First-principles data

Crystal; Symmetry; System; Theory; net atomic charge of Sb from Bader analysis, defect charge state +1 [e]; net atomic charge of Sb from Bader analysis, defect charge state -1 [e]
Ge4Se3S; P-1, No. 2; antimony replacing germanium, chemically ordered alloy, 2i lattice site, coordination shell of 1 S and 2 Se with mean radius 2.53 Å; r2SCAN+rVV10; 1.05; 0.52